r2SCAN run on CdSnGeAsP [P1, #1] finished: plasma energy ħω_p = 0.57 eV, RMS Fermi velocity = 2.81 ×10⁵ m/s, figure of merit ρ0λ = 453 ×10⁻¹⁶ Ω m², lowest free-carrier plasma energy = 0.45 eV, maximum plasma frequency = 0.68 eV, ρλ product along the best axis = 325 ×10⁻¹⁶ Ω m²
r2SCAN run on La3MgIn3 [C2/m, #12] finished: plasma energy ħω_p = 1.58 eV, RMS Fermi velocity = 2.17 ×10⁵ m/s, figure of merit ρ0λ = 48.1 ×10⁻¹⁶ Ω m², lowest free-carrier plasma energy = 1.20 eV, maximum plasma frequency = 1.88 eV, ρλ product along the best axis = 37.5 ×10⁻¹⁶ Ω m²
r2SCAN run on Ta4AlC3 MAX phase finished: plasma energy ħω_p = 3.56 eV, RMS Fermi velocity = 4.20 ×10⁵ m/s, figure of merit ρ0λ = 17.6 ×10⁻¹⁶ Ω m², lowest free-carrier plasma energy = 3.19 eV, maximum plasma frequency = 3.73 eV, ρλ product along the best axis = 16.0 ×10⁻¹⁶ Ω m²
r2SCAN run on AgAuSb [F-43m] finished: plasma energy ħω_p = 6.21 eV, RMS Fermi velocity = 10.1 ×10⁵ m/s, figure of merit ρ0λ = 13.0 ×10⁻¹⁶ Ω m²
r2SCAN run on YbMn2Si2 [I4/mmm] finished: plasma energy ħω_p = 1.88 eV, RMS Fermi velocity = 2.04 ×10⁵ m/s, figure of merit ρ0λ = 29.3 ×10⁻¹⁶ Ω m², lowest free-carrier plasma energy = 1.84 eV, maximum plasma frequency = 1.91 eV, ρλ product along the best axis = 28.9 ×10⁻¹⁶ Ω m²
r2SCAN run on Nb3W2Mo4 [P-3m1, #164] finished: plasma energy ħω_p = 6.68 eV, RMS Fermi velocity = 7.92 ×10⁵ m/s, figure of merit ρ0λ = 9.16 ×10⁻¹⁶ Ω m², lowest free-carrier plasma energy = 6.27 eV, maximum plasma frequency = 6.88 eV, ρλ product along the best axis = 8.79 ×10⁻¹⁶ Ω m²
r2SCAN run on ZrPtAu [Cmcm, #63] finished: plasma energy ħω_p = 4.55 eV, RMS Fermi velocity = 6.63 ×10⁵ m/s, figure of merit ρ0λ = 16.4 ×10⁻¹⁶ Ω m², lowest free-carrier plasma energy = 4.33 eV, maximum plasma frequency = 4.75 eV, ρλ product along the best axis = 15.3 ×10⁻¹⁶ Ω m²
r2SCAN run on La2Ni3RhSi4 [P-4m2] finished: plasma energy ħω_p = 3.32 eV, RMS Fermi velocity = 3.76 ×10⁵ m/s, figure of merit ρ0λ = 18.0 ×10⁻¹⁶ Ω m², lowest free-carrier plasma energy = 2.17 eV, maximum plasma frequency = 3.76 eV, ρλ product along the best axis = 14.2 ×10⁻¹⁶ Ω m²
r2SCAN+rVV10 run on HgGeS [Pmmn, #59] finished: plasma energy ħω_p = 1.14 eV, RMS Fermi velocity = 4.75 ×10⁵ m/s, figure of merit ρ0λ = 187 ×10⁻¹⁶ Ω m², lowest free-carrier plasma energy = 0.98 eV, maximum plasma frequency = 1.33 eV, ρλ product along the best axis = 146 ×10⁻¹⁶ Ω m²
r2SCAN run on Ca3CuAu [C2/m] finished: plasma energy ħω_p = 3.19 eV, RMS Fermi velocity = 3.87 ×10⁵ m/s, figure of merit ρ0λ = 21.1 ×10⁻¹⁶ Ω m², lowest free-carrier plasma energy = 2.87 eV, maximum plasma frequency = 3.39 eV, ρλ product along the best axis = 18.5 ×10⁻¹⁶ Ω m²
r2SCAN run on Nb5VMo6 [Immm, #71] finished: plasma energy ħω_p = 7.48 eV, RMS Fermi velocity = 7.81 ×10⁵ m/s, figure of merit ρ0λ = 7.19 ×10⁻¹⁶ Ω m², lowest free-carrier plasma energy = 6.93 eV, maximum plasma frequency = 8.04 eV, ρλ product along the best axis = 6.31 ×10⁻¹⁶ Ω m²
r2SCAN run on Y2Sc6Zr [P-62m, #189] finished: plasma energy ħω_p = 2.11 eV, RMS Fermi velocity = 1.91 ×10⁵ m/s, figure of merit ρ0λ = 23.5 ×10⁻¹⁶ Ω m², lowest free-carrier plasma energy = 1.50 eV, maximum plasma frequency = 2.97 eV, ρλ product along the best axis = 12.9 ×10⁻¹⁶ Ω m²
r2SCAN run on ZrTi2Ni2Pd2As4 [Pm] finished: plasma energy ħω_p = 1.08 eV, RMS Fermi velocity = 1.77 ×10⁵ m/s, figure of merit ρ0λ = 82.1 ×10⁻¹⁶ Ω m², lowest free-carrier plasma energy = 0.89 eV, maximum plasma frequency = 1.19 eV, ρλ product along the best axis = 69.6 ×10⁻¹⁶ Ω m²
r2SCAN run on Ni3Al [P63/mmc, #194] finished: plasma energy ħω_p = 2.69 eV, RMS Fermi velocity = 2.10 ×10⁵ m/s, figure of merit ρ0λ = 15.9 ×10⁻¹⁶ Ω m², lowest free-carrier plasma energy = 1.95 eV, maximum plasma frequency = 3.75 eV, ρλ product along the best axis = 8.84 ×10⁻¹⁶ Ω m²
r2SCAN run on CaCuAg2Al2 [Cmmm, #65] finished: plasma energy ħω_p = 5.24 eV, RMS Fermi velocity = 7.78 ×10⁵ m/s, figure of merit ρ0λ = 15.7 ×10⁻¹⁶ Ω m², lowest free-carrier plasma energy = 4.07 eV, maximum plasma frequency = 6.45 eV, ρλ product along the best axis = 11.8 ×10⁻¹⁶ Ω m²
r2SCAN run on ordered Hf0.5Ti0.5Pd [P4/mmm, #123] finished: plasma energy ħω_p = 4.51 eV, RMS Fermi velocity = 4.36 ×10⁵ m/s, figure of merit ρ0λ = 11.4 ×10⁻¹⁶ Ω m², lowest free-carrier plasma energy = 3.92 eV, maximum plasma frequency = 5.50 eV, ρλ product along the best axis = 8.07 ×10⁻¹⁶ Ω m²
r2SCAN+rVV10 run on Sr3Zn2Bi4 [C2/m, #12] finished: plasma energy ħω_p = 2.66 eV, RMS Fermi velocity = 4.28 ×10⁵ m/s, figure of merit ρ0λ = 33.7 ×10⁻¹⁶ Ω m², lowest free-carrier plasma energy = 1.09 eV, maximum plasma frequency = 3.44 eV, ρλ product along the best axis = 22.2 ×10⁻¹⁶ Ω m²
r2SCAN run on CaCu2GaSi [Imm2] finished: plasma energy ħω_p = 5.58 eV, RMS Fermi velocity = 7.60 ×10⁵ m/s, figure of merit ρ0λ = 12.6 ×10⁻¹⁶ Ω m², lowest free-carrier plasma energy = 4.86 eV, maximum plasma frequency = 6.36 eV, ρλ product along the best axis = 10.9 ×10⁻¹⁶ Ω m²
r2SCAN run on RuPd3As2 [Ibam] finished: plasma energy ħω_p = 2.34 eV, RMS Fermi velocity = 5.11 ×10⁵ m/s, figure of merit ρ0λ = 47.9 ×10⁻¹⁶ Ω m², lowest free-carrier plasma energy = 2.12 eV, maximum plasma frequency = 2.50 eV, ρλ product along the best axis = 43.2 ×10⁻¹⁶ Ω m²
r2SCAN run on Hf2Au3 [I4/mmm] finished: plasma energy ħω_p = 3.35 eV, RMS Fermi velocity = 3.51 ×10⁵ m/s, figure of merit ρ0λ = 17.3 ×10⁻¹⁶ Ω m², lowest free-carrier plasma energy = 2.04 eV, maximum plasma frequency = 3.84 eV, ρλ product along the best axis = 13.5 ×10⁻¹⁶ Ω m²
r2SCAN+rVV10 run on Ba2SrTe2 [P4/mbm, #127] finished: plasma energy ħω_p = 0.79 eV, RMS Fermi velocity = 2.28 ×10⁵ m/s, figure of merit ρ0λ = 186 ×10⁻¹⁶ Ω m², lowest free-carrier plasma energy = 0.77 eV, maximum plasma frequency = 0.80 eV, ρλ product along the best axis = 180 ×10⁻¹⁶ Ω m²
r2SCAN+U run on Li4Cu3MnO8 [R-3m, #166] finished: plasma energy ħω_p = 1.73 eV, RMS Fermi velocity = 1.97 ×10⁵ m/s, figure of merit ρ0λ = 33.2 ×10⁻¹⁶ Ω m², lowest free-carrier plasma energy = 0.12 eV, maximum plasma frequency = 2.12 eV, ρλ product along the best axis = 22.2 ×10⁻¹⁶ Ω m²
r2SCAN run on Y5Au2Bi [I4/mcm, #140] finished: plasma energy ħω_p = 2.04 eV, RMS Fermi velocity = 2.17 ×10⁵ m/s, figure of merit ρ0λ = 28.2 ×10⁻¹⁶ Ω m², lowest free-carrier plasma energy = 1.85 eV, maximum plasma frequency = 2.37 eV, ρλ product along the best axis = 22.7 ×10⁻¹⁶ Ω m²
r2SCAN run on CaPtIn5 [P4/mmm, #123] finished: plasma energy ħω_p = 5.59 eV, RMS Fermi velocity = 9.52 ×10⁵ m/s, figure of merit ρ0λ = 15.8 ×10⁻¹⁶ Ω m², lowest free-carrier plasma energy = 5.17 eV, maximum plasma frequency = 5.78 eV, ρλ product along the best axis = 14.9 ×10⁻¹⁶ Ω m²
r2SCAN run on La2Co3PdAs4 [P-4m2] finished: plasma energy ħω_p = 2.77 eV, RMS Fermi velocity = 3.75 ×10⁵ m/s, figure of merit ρ0λ = 26.7 ×10⁻¹⁶ Ω m², lowest free-carrier plasma energy = 2.27 eV, maximum plasma frequency = 3.00 eV, ρλ product along the best axis = 22.8 ×10⁻¹⁶ Ω m²
r2SCAN run on MgTa2Ru5B2 [P4/mbm, #127] finished: plasma energy ħω_p = 3.57 eV, RMS Fermi velocity = 3.52 ×10⁵ m/s, figure of merit ρ0λ = 15.3 ×10⁻¹⁶ Ω m², lowest free-carrier plasma energy = 2.63 eV, maximum plasma frequency = 4.95 eV, ρλ product along the best axis = 8.83 ×10⁻¹⁶ Ω m²
r2SCAN run on Cs4TlPb3F12 [Im-3m, #229] finished: plasma energy ħω_p = 1.52 eV, RMS Fermi velocity = 3.44 ×10⁵ m/s, figure of merit ρ0λ = 75.5 ×10⁻¹⁶ Ω m²
r2SCAN run on Zr6CuSe2 [P-62m, #189] finished: plasma energy ħω_p = 2.27 eV, RMS Fermi velocity = 3.01 ×10⁵ m/s, figure of merit ρ0λ = 31.4 ×10⁻¹⁶ Ω m², lowest free-carrier plasma energy = 1.52 eV, maximum plasma frequency = 3.28 eV, ρλ product along the best axis = 16.1 ×10⁻¹⁶ Ω m²
r2SCAN+rVV10 run on Na3BaYb2BiSb2 [Amm2, #38] finished: plasma energy ħω_p = 0.60 eV, RMS Fermi velocity = 1.60 ×10⁵ m/s, figure of merit ρ0λ = 437 ×10⁻¹⁶ Ω m², lowest free-carrier plasma energy = 0.47 eV, maximum plasma frequency = 0.67 eV, ρλ product along the best axis = 334 ×10⁻¹⁶ Ω m²
r2SCAN+rVV10 run on LiCl2F8 [C2/c, #15] finished: plasma energy ħω_p = 0.59 eV, RMS Fermi velocity = 0.87 ×10⁵ m/s, figure of merit ρ0λ = 126 ×10⁻¹⁶ Ω m², lowest free-carrier plasma energy = 0.55 eV, maximum plasma frequency = 0.64 eV, ρλ product along the best axis = 107 ×10⁻¹⁶ Ω m²
r2SCAN run on LiPdAl2 [Fm-3m] finished: plasma energy ħω_p = 7.30 eV, RMS Fermi velocity = 11.5 ×10⁵ m/s, figure of merit ρ0λ = 10.8 ×10⁻¹⁶ Ω m²
r2SCAN run on Pd4Pt2Au3 [C2/m, #12] finished: plasma energy ħω_p = 4.61 eV, RMS Fermi velocity = 3.69 ×10⁵ m/s, figure of merit ρ0λ = 10.8 ×10⁻¹⁶ Ω m², lowest free-carrier plasma energy = 3.92 eV, maximum plasma frequency = 4.97 eV, ρλ product along the best axis = 9.38 ×10⁻¹⁶ Ω m²